Computed values

We ran transition-state theory on HSE06-D3(BJ)//r²SCAN+rVV10 on the etch step (*O)3Si(OH) + HF(g) + NH3(g) → (*O)2SiF(OH) + *OH + NH3(g) (HF breaking the Si-O back bond, with NH3 as the proton's relay) on amorphous SiO2 surface bearing 1.4 free OH groups per square nanometer (at the Si that starts bonded to O at 1.62, O at 1.64, O at 1.64 and O at 1.66 Å, whose 1.66 Å bond breaks, 1.45 nm² cell) (remark: r2SCAN+rVV10 missed its lab check on barriers; a higher saddle may lie on the way; one patch of a glass that a learned potential made; one site of one small amorphous model; the barrier may be largely the molecule's release from another site; the saddle may be that of another motion; the surface is metastable, as it has a lower form) and found that its base-10 logarithm of the first-order rate constant in s⁻¹ for reaction of the adsorbed reactant at 25 °C is -7.0, its base-10 logarithm of the first-order rate constant in s⁻¹ for reaction of the adsorbed reactant at 250 °C is 1.7 and its base-10 logarithm of the first-order rate constant in s⁻¹ for reaction of the adsorbed reactant at 600 °C is 6.3.